HCO on ethylbenzene-modified Mo(110) (1.7 ethylbenzene molecules nm⁻²), 1.75 nm² cell, PhEt: ethylbenzene by r2SCAN+rVV10//rev-vdW-DF2 (remark: the same calculation in rev-vdW-DF2 missed its lab check on clean surfaces; the search may have missed a lower arrangement of the layer; the clean surface's cell may differ in width) -> weakening of adsorption relative to the clean surface (positive if weaker) -0.03 eV